DFT results

crystal, symmetry, case, functional, result
Zr6RuBi2, "P31m, trigonal", "titanium-for-zirconium substitution (13-fold site), 1/18 substitution", DFT (LDA), density of states N(E) averaged over approximately EF ± 0.4 eV 0.973 states/eV per atom
CuAlSe2, R3m, "Cd substituting for Al, 1 in 7", DFT-r2SCAN, density of states N(E) averaged over approximately EF ± 0.4 eV 0.157 states/eV per atom
Au7Cd2Ag, Cm, -, DFT-PBEsol, density of states N(E) averaged over approximately EF ± 0.4 eV 0.285 states/eV per atom; excess enthalpy over a mechanical mixture of C2/m Au7Ag3 and C2/m Au7Cd3 -9.264 meV/atom
CaLa3Se4, "Cmmm, orthorhombic", "iodine-for-selenium substitution (next to 2 Ca and 4 La), 1/16 substitution", TM, density of states N(E) averaged over approximately EF ± 0.4 eV 0.534 states/eV per atom